According to a mean-field microkinetic model on r2SCAN+rVV10//rev-vdW-DF2 (worse than guessing on published processes), Ru thermal ALD on Ru(10-11) with Ru(Me-amd)2(CO)₂ as the precursor and N₂H₄ as the co-reactant (doses: 10 Pa for 2 s then 100 Pa for 10 s, with 5 s purges, Me-amd: N,N'-dimethylacetamidinate) (remark: this model missed its lab check; the precursor already loosens a ligand as it lands; the model has no sink for the precursor's carbon, so any that stays limits growth; self-limited growth) has a net Ru deposition per ALD cycle at 400 °C of 2.6 atoms/nm².